FeCaO2Cl [C2/m]; r²SCAN+U and HSE06; static relative permittivity 9.5
layered perovskite Ta2SrK2O7; r²SCAN; static relative permittivity 42.8
PrB3O6 [C2/c]; r²SCAN; static relative permittivity 8.2
Sr2Se3 [C2/c]; r²SCAN and r²SCAN+rVV10; static relative permittivity 16.6